First-principles data

formula, symmetry, case, functional, electron effective mass [electron masses]
ordered Ba0.5Sr0.5ZrO3, Imm2, [100] axis strained uniaxially by +1%, GGA-PBEsol, 0.66